Simulation summary

crystal & system & theory & remark & Bader charge of the molecule [e] & bond length in the molecule [Å] & largest displacement of an atom of the glass [Å] & strain energy of the glass [eV] \\
\hline
a-As$_{2}$Se$_{3}$ & one N2 molecule, at one cell's bottleneck, centred 2.36 Å from the nearest atom of the undisturbed glass, closest contact N to Se 2.76 Å, at the transition state & r2SCAN+rVV10 & a learned potential made the glass; one of the path's saddles is unconfirmed, so the barrier may be too low; a lower path may be missing & -0.12 & 1.118 & 1.11 & 0.76 \\